First-principles data

an adlayer of RuCp on Ru(0001) (cell cross-section 1.59 nm^2) was studied in optB88-vdW//rev-vdW-DF2 (remark: not checked against measurements), where its mean formation energy per adsorbate (0.6 per nm², against Ru(s), CH4(g) and H2(g)) equals 4.88 eV, its mean formation energy per adsorbate (1.3 per nm², against Ru(s), CH4(g) and H2(g)) equals 4.92 eV, its mean formation energy per adsorbate (1.9 per nm², against Ru(s), CH4(g) and H2(g)) equals 4.90 eV, its mean formation energy per adsorbate (2.5 per nm², against Ru(s), CH4(g) and H2(g)) equals 4.90 eV, its mean formation energy per adsorbate (3.1 per nm², against Ru(s), CH4(g) and H2(g)) equals 5.05 eV and its mean formation energy per adsorbate (3.8 per nm², against Ru(s), CH4(g) and H2(g)) equals 5.08 eV.
an adlayer of acac on Mo(321) (1.67 nm² cell, acac: acetylacetonate) was studied in optB88-vdW//rev-vdW-DF2 (remark: not checked against measurements), where its mean formation energy per adsorbate (0.6 per nm², against CH4(g), H2O(g) and H2(g)) equals 1.81 eV, its mean formation energy per adsorbate (1.2 per nm², against CH4(g), H2O(g) and H2(g)) equals 1.80 eV, its mean formation energy per adsorbate (1.8 per nm², against CH4(g), H2O(g) and H2(g)) equals 1.77 eV, its mean formation energy per adsorbate (2.4 per nm², against CH4(g), H2O(g) and H2(g)) equals 1.78 eV, its mean formation energy per adsorbate (3.0 per nm², against CH4(g), H2O(g) and H2(g)) equals 2.22 eV and its mean formation energy per adsorbate (3.6 per nm², against CH4(g), H2O(g) and H2(g)) equals 2.49 eV.
Within rev-vdW-DF2, the Si-terminated hexagonal MoSi2(10-11) surface with a layer of adsorbed O atoms (cell cross-section 1.07 nm^2) (remark: not checked against measurements; the surface itself rearranges) is found to have a mean formation energy per adsorbate (11.2 per nm², against O2(g)) of -3.68 eV, a mean formation energy per adsorbate (13.1 per nm², against O2(g)) of -3.67 eV, a mean formation energy per adsorbate (15.0 per nm², against O2(g)) of -3.62 eV and a mean formation energy per adsorbate (21.6 per nm², against O2(g)) of -3.55 eV.
an overlayer of NH2 on Si-terminated C49-TiSi2(021) (a < c < b setting) (cell cross-section 1.36 nm^2) was studied in optB88-vdW//rev-vdW-DF2 (remark: not checked against measurements; the surface itself rearranges; may be far too high, as forms that rebuild the surface were set aside), where its mean formation energy per adsorbate (16.2 per nm², against NH3(g) and H2(g)) equals -0.26 eV.
Within optB88-vdW//rev-vdW-DF2, CH on CoSi2(110) with mixed Co/Si termination (cell cross-section 1.21 nm^2) (remark: not checked against measurements) is found to have a mean formation energy per adsorbate (0.8 per nm², against CH4(g) and H2(g)) of 1.07 eV, a mean formation energy per adsorbate (2.5 per nm², against CH4(g) and H2(g)) of 1.25 eV and a mean formation energy per adsorbate (4.9 per nm², against CH4(g) and H2(g)) of 1.29 eV.